DFT results

ωB97X-D3(BJ) predicts that the gas-phase oxidative addition Rh(Me-amd)(CO)2 + HF → RhH(Me-amd)F(CO)2 (Me-amd: N,N'-dimethylacetamidinate) has a Hirshfeld partial charge on the Rh atom of the first reactant of 0.22 e, a r(F-H) for the reacting bond of reactant 2 of 0.93 angstrom, a Mayer bond order (MBO) of the reactive F–H bond in the second reactant of 0.97 and a F Hirshfeld charge (reactant 2) of -0.22 e. ωB97X-D3(BJ) predicts that the oxidative addition reaction Rh(Me-amd)(CO)(g) + SiH$_{2}$Cl$_{2}$(g) → RhH(Me-amd)(SiHCl$_{2}$)(CO)(g) (Me-amd: N,N'-dimethylacetamidinate) has a Hirshfeld partial charge on the Rh atom of the first reactant of 0.21 e, a r(Si-H) for the reacting bond of reactant 2 of 1.47 angstrom, a Mayer bond order (MBO) of the reactive Si–H bond in the second reactant of 0.94 and a Si Hirshfeld charge (reactant 2) of 0.35 e.